Simulation summary

interstitial hydrogen in amorphous InGaZnO4, q = -1, H–Zn = 1.67 and 1.68 Å, nearest O at 2.61 Å from H; r²SCAN (remark: a learned potential made the glass; this method's wavenumbers just missed their lab check); highest harmonic vibrational frequency of H 1642 cm^-1; net Bader charge of H -0.45 e